Calculated properties

orthorhombic GaO6Ti3 (Pmn2_1) was studied in r2SCAN+U (remark: the magnetic order is undecided), where its largest atomic moment equals 0.31 μB, its magnetisation equals 0.01 T, its size of the spin polarisation at Fermi level equals 20 % and its lead of parallel spins over the best other order equals 0.0 meV per magnetic atom.
monoclinic O5Sc2Sn (P2_1/c) was studied in r2SCAN, where its volume equals 11.3 Å³/atom.
Within PBEsol, Nd3Tb3CrBiTe (P-6) is found to have a density of 8.48 g/cm³, an energy above competing phases of 114 meV/atom and a states at Fermi level of 0.99 per eV per atom.
Within r2SCAN, a (101) slab of orthorhombic CuGaS3Zn (C222_1) is found to have a surface energy of 0.55 J/m2.
cubic Co2Mg3Ru (Fd-3m) was studied in r2SCAN, where its shear modulus equals 47 GPa and its Young's modulus equals 119 GPa.
cubic Fe3Ga4Ge3 (Im-3m) was studied in r2SCAN, where its density equals 7.22 g/cm³, its energy above competing phases equals 218 meV/atom, its cohesive energy equals 3.56 eV/atom and its states at Fermi level equals 0.50 per eV per atom.
Within r2SCAN, orthorhombic Ni5Zn (Pmmn) is found to have a calculated band gap of 0.00 eV.
rhombohedral CaHf2MnSe6 (R3) was studied in r2SCAN, where its largest atomic moment equals 4.42 μB, its magnetisation equals 0.00 T and its lead of parallel spins over the best other order equals -6 meV per magnetic atom.
tetragonal AlMg2NaS4 (I-4) was studied in r2SCAN+rVV10, where its density equals 2.08 g/cm³, its energy above competing phases equals 78 meV/atom and its cohesive energy equals 4.08 eV/atom.
Ta2O5(CO2) (I4/mcm) was studied in r2SCAN+rVV10, where its density equals 5.77 g/cm³, its energy above competing phases equals 163 meV/atom and its cohesive energy equals 6.88 eV/atom.
monoclinic AuNbSbTe4 (Cc) was studied in r2SCAN+rVV10, where its density equals 7.45 g/cm³, its energy above competing phases equals 83 meV/atom, its cohesive energy equals 3.56 eV/atom and its states at Fermi level equals 0.37 per eV per atom.
A (110) slab of cubic AgCs3O (Pm-3m) was studied in r2SCAN (remark: perhaps lowered by a distortion), where its surface energy equals 0.13 J/m2.
tetragonal AgInTe4Zn2 (I-4) was studied in r2SCAN+rVV10, where its bulk modulus equals 49 GPa.
tetragonal NbNi2Ti (P4/mmm) was studied in r2SCAN, where its formation energy equals -0.24 eV/atom.
cubic CoIr7 (Fm-3m) was studied in PBEsol+DMFT at 600 K with a fixed double counting, where its magnetic ions' share of the states at the poorer edge of the gap by DMFT, taken as 0 if there is no gap or a wide band sets it equals 0.00 %.
orthorhombic B2O6V3 (Pnnm) (double counting: following, bands: pbesol, kelvin: 600) was studied in PBEsol+DMFT at 600 K, where its magnetic ions' share of the states at the poorer edge of the gap by DMFT, taken as 0 if there is no gap or a wide band sets it equals 68 %.